First-principles data

When monoclinic Zr2CoNi (P2_1/m) (-0.5% biaxial strain in the (001) plane) is calculated with DFT-HSE06, the V/N is 16.0 Å³ per atom.

When monoclinic Ba2LaTaO6 (C2/m) (at 10 GPa) is calculated with r2SCAN+D3(BJ)+SOC, the V/N is 15.0 Å³ per atom.

We ran r2SCAN-L on trigonal YSc4InN6 (P-3m1) and found that its V/N is 12.1 Å³ per atom.

We ran SCAN+rVV10 on In2AlNAs2 (I-4m2) and found that its V/N is 21.5 Å³ per atom.

When rhombohedral NaBiSe2 (R-3m) is calculated with DFT-PBEsol, the V/N is 26.4 Å³ per atom.

We ran PET-OMat-S (machine-learned potential) on hexagonal MgZnGa (P6_3/mmc) and found that its V/N is 18.1 Å³ per atom.

When rhombohedral Ca2CdSO6 (R-3) is calculated with DFT (LDA), the V/N is 10.7 Å³ per atom.

We ran DFT-PBEsol on pyrochlore Cd2Sb2O7 and found that its V/N is 12.5 Å³ per atom.

When tetragonal TiPtFeAl (I-4m2) is calculated with PET-OMat-S (machine-learned potential), the V/N is 13.9 Å³ per atom.

We ran rVV10 on Ti2Ge (I4/mmm) and found that its V/N is 16.3 Å³ per atom.

When rhombohedral CdB (R-3m) is calculated with PET-OMAD-S (machine-learned potential), the V/N is 13.5 Å³ per atom.

When La3As2 (C2/m) is calculated with DFT-HSE06, the V/N is 33.8 Å³ per atom.